DFT results

Crystal	Symmetry	System	Method	Remark	Electron effective mass [m_e]
rubidium lithium molybdate	P6₃, no. 173	-	r²SCAN	doubtful	4.92
C₁₆H₁₁ClO	P1, no. 1	+0.5% (001) biaxial strain	rVV10	doubtful	6.19
Rb6O2ClBr	Cmmm	-	TASK	-	0.46
Cs₃Rb₂AuBiSb	R3m, no. 160	-	r²SCAN	-	0.20